First-principles data

crystal, space group, system, theory, remark, result
amorphous phase of In-Ga-Zn-O with 3:1:1 cation stoichiometry, -, "In atom (bonded to 5 O at 2.07 to 2.22 Å) (the lower in coupling of 2 such), defect-free, quenched sample 2", LAK on r²SCAN geometries, "such values missed their lab check, which had only other elements; a learned potential made the glass", quadrupole coupling C_Q of ¹¹⁵In 154 MHz
K3Hg11 intermetallic, "Immm, no. 71", "r2SCAN structure, axes a < b < c", r²SCAN + SOC + Boltzmann transport with a constant mean free path, the same calculation in r2SCAN missed its lab check; the mean Hall coefficient's sign depends on the scattering that is assumed, ordinary weak-field Hall coefficient at 295 K (negative if electron-like) (field along a) -4.43 ×10⁻¹⁰ m³/C; ordinary weak-field Hall coefficient at 295 K (negative if electron-like) (field along b) 8.23 ×10⁻¹⁰ m³/C; ordinary weak-field Hall coefficient at 295 K (negative if electron-like) (field along c) -0.055 ×10⁻¹⁰ m³/C; ordinary weak-field Hall coefficient at 295 K (negative if electron-like) (averaged over directions) 1.25 ×10⁻¹⁰ m³/C
Cu3/Si0.5Ge0.5(100)-(2×1):H (one H per surface dimer atom), -, "lowest form found, unreacted with the surface", r²SCAN+rVV10, this method missed its lab check; rests on an intact structure that is metastable against reacting with the surface; the flat form isn't level, energy per atom relative to the bulk metal 1.50 eV; binding energy per atom against free atoms (positive if bound) 2.64 eV
"fluorinated monoclinic ZrO2(-111), with 18.0 F per nm²", -, "etch step *ZrF5 + HF(g) → *ZrF5-F + H (on 1 O) (HF splitting its H-F bond), 1.33 nm² cell", r²SCAN+rVV10, "the surface is metastable, as it has a lower form", zero-point correction to the activation barrier (from the adsorbed state) 0.01 eV; zero-point correction to the transition-state energy (relative to the separated reactants) 0.09 eV; zero-point correction to the adsorption energy before reaction 0.08 eV
a shorted capacitor of tetragonal (P4mm) BaTiO3 (001) between Co-ended CoAl(001) electrodes, -, "16 cation planes thick, ending in TiO2 below and BaO above, CsCl-type CoAl strained to fit the film, abrupt single-domain model, polarized away from the top interface", PBEsol on r²SCAN+rVV10 geometries, "not checked against measurements; sensitive to spin; carriers spilled into the film in r2SCAN+rVV10, so barriers and fields reflect a pinned band edge, not the interface", out-of-plane electric field in the film (negative if it opposes the polarization) -1.8 MV/cm
Fe(CO)4⁻ + NH3 channel of dissociative attachment to Fe(CO)4(NH3) in the gas phase, -, -, B2GP-PLYP-D3(BJ)//ωB97X-D3(BJ), not checked against measurements; the double hybrid and the other functionals disagree; spin-contaminated, thermochemical threshold energy at 0 K 0.20 eV
the reaction Ru(EtCp)(dmpd)* → Ru(EtCp)* + dmpd* on Ru(0001) precovered with 1.3 dmpd per nm², -, "1.59 nm² cell, dmpd: 2,4-dimethylpentadienyl", r²SCAN+rVV10//rev-vdW-DF2, "the same calculation in rev-vdW-DF2 missed its lab check on clean surfaces' barriers; any barrier to entering the layer is left out; only an estimate, as no saddle converged", energy of the transition state relative to the gas-phase reactant -0.41 eV
"layered hexagonal phase of GaN with an ytterbium cation fraction of 8.33%, constrained to stay flat", -, "stress-free, one quasi-random Ga44Yb4N48 cell", HSE06 on r²SCAN+rVV10 geometries, not checked against measurements, energy relative to the wurtzite phase 418.5 meV per formula unit
amorphous phase of In-Ga-Zn-O with 1:3:6 cation stoichiometry, -, "O atom (bonded to 1 Ga and 3 Zn; 3.58 Å from the defect) at an O vacancy (charge +2; the missing O was bonded to 1 In and 2 Zn; nearest metals In at 2.3 Å, Zn at 2.6 Å, Zn at 2.9 Å, Zn at 2.9 Å and Zn at 3.1 Å)", HSE06 on r²SCAN geometries, such values missed their lab check; a learned potential made the glass, quadrupole coupling C_Q of ¹⁷O -2.37 MHz
single layer of SnS-type GeSe, -, "at +4% strain along the armchair axis with the other axis held, relaxed from a polar start", r²SCAN+rVV10, not checked against measurements, valence band maximum relative to the vacuum above (at 0.76 of the way from Γ to X) -5.256 eV; conduction band minimum relative to the vacuum above (at 0.71 of the way from Γ to Y) -3.378 eV
bare TiN(100) surface, -, "(benzene)(1,3-cyclohexadiene)ruthenium adsorbed on a full inhibitor layer of acetylacetone (enol) (bound by Hacac → C5H7O2* + ½ H2; 3.4 per nm²), 1.78 nm² cell, gas at 10 Pa", transition-state theory on r²SCAN+rVV10, not checked against measurements; its electronic state is in doubt; with estimated vibrations, "log10 of the equilibrium fractional coverage by the intact molecule, ignoring reactions (250 °C) -8.9"
"rearranged form of amorphous SiO2 with OH, after replacing 0.7 OH per nm² by F", -, "reaction OH(surface) + 1/2 F2(g) → F(surface) + 1/2 O2(g) + 1/2 H2(g), 1.45 nm² cell", r²SCAN+rVV10, not checked against measurements; one patch of a glass that a learned potential made, mean reaction energy (from zero up to this coverage) -0.71 eV
w-AlN:Sc with Sc at 8.33% of cation sites, -, "(0001) film at +2% biaxial strain, one quasi-random Al44Sc4N48 cell", DFT (LDA), not checked against measurements, lattice constant a 3.188 Å; lattice constant c 4.868 Å
the gas-phase dissociative ionization e⁻ + AlH2(PH3) → AlH2⁺ + PH3 + 2 e⁻, -, -, CCSD(T)//ωB97X-D3(BJ), not checked against measurements, thermochemical threshold energy at 0 K 7.66 eV
"surface reaction CoH(PF3)4_ads → Co(PF3)4_ads + H_ads on CoSi(100), Co/Si termination", -, -, RPBE//rev-vdW-DF2, "no saddle was found on the path; the reactant is unbound in this method, so this means little", energy of the proposed path's top above the adsorbed reactant 0.27 eV
interstitial hydrogen in amorphous indium zinc oxide (In:Zn = 2:1), -, 168-atom sample no. 4, HSE06 (relaxed in HSE06), "a learned potential made the glass; the activation energy is too high, to judge by measurements", long-range migration barrier from the deepest site (charge +1) 1.39 eV
asymmetric (2 -3 5)/(-1 0 -1) boundary between MnP-type NiSi grains misoriented by 104° with oxygen in interstitial boundary sites, -, "site ranked 49 of 156 from the most stable by a learned potential, 0.79 solute atoms per nm²", DFT (r2SCAN), may depend on the cell's size, shortest O-Si distance 1.71 Å; Bader charge of the O solute -1.65 e; Voronoi volume of the O solute 11.4 Å³
water-solvated [RuO(O2)(OH)2(H2O)] complex, -, "trigonal bipyramidal, triplet, ligand bound by 1 O; ligand, in any protonation state: peroxide", ωB97M-V/SMD//B3LYP-D4 with no outer waters, "a ligand is largely a radical, so the oxidation state is only formal", Wiberg bond order from Ru to the ligand's O 0.50; Wiberg bond order from Ru to oxo 1.64; Wiberg bond order from Ru to hydroxide 0.74; Wiberg bond order from Ru to water 0.24
a-Si3N4 with 4.3 NH2/nm² and 4.3 NH/nm², -, "tricarbonyl(cycloheptatriene)molybdenum adsorbed on a full inhibitor layer of butanal (bound by butanal → C4H8O*; 0.9 per nm²), 1.16 nm² cell", HSE06-D3(BJ)//r²SCAN+rVV10, not checked against measurements; one patch of a glass that a learned potential made; the slab has a lower form, molecular adsorption energy (negative if bound) -1.01 eV
"Si(100)-(2×1), with one H on each dimer atom", -, "band of the symmetric Si-O stretch of O bonded to C and Si (mixed with the Si-C stretch of CH2 bonded to C and Si; one mode per cell) at the reacting site after the step Si-H* + Si(nPr)(OMe)3 → Si-Si(nPr)(OMe)2* + MeOH, 1.2 nm² cell", r²SCAN+rVV10, "not checked against measurements; this method's intensities are noisy on Si and Ge, and weak ones by twofold or more; the product may have lower forms", "infrared intensity (per cell, field normal to the surface) 0.0 km/mol"
gaseous MoCp2Me2⁺, -, "doublet, cation of: bis(cyclopentadienyl)dimethylmolybdenum", ωB97X-D3(BJ), -, shortest Mo-C distance (center to ligand) 2.186 Å; longest Mo-C distance (center to ligand) 2.343 Å; C-Mo-C angle 82 degrees; smallest C-Mo-Cp angle 105 degrees; largest C-Mo-Cp angle 106 degrees; Cp-Mo-Cp angle 139 degrees
tungsten carbide, "P-6m2, no. 187", "H bound to the C vacancy, H next to 6 W and 8 C", r²SCAN+rVV10 on rescaled r²SCAN geometries, not checked against measurements, "binding energy of interstitial H to the vacancy (positive if they attract, without zero-point energy) 0.27 eV; binding energy of interstitial H to the vacancy (positive if they attract, with zero-point energy from r2SCAN) 0.44 eV"
bare a-InGaZnO4, -, surface Zn atom (bonded to 3 O; 3.0 Å below the surface's top heavy atom), PBEsol ΔSCF on r²SCAN+rVV10 geometries, "its lab check passed, but had no case like this; one small patch, and a learned potential made the glass", core-level Zn 2p3/2 binding-energy shift (relative to the substrate's own line) 0.36 eV
CaAg intermetallic, "Cmcm, no. 63", "averaged over orientations, single crystal with fully diffuse surfaces", PBEsol + a Boltzmann size-effect model, not checked against measurements; its bulk resistivity comes from a calculation that missed its lab check, square-wire resistivity at 295 K (5 nm wide) 41.8 μΩ cm; square-wire resistivity at 295 K (10 nm wide) 26.5 μΩ cm; square-wire resistivity at 295 K (20 nm wide) 18.7 μΩ cm; square-wire resistivity at 295 K (50 nm wide) 14.0 μΩ cm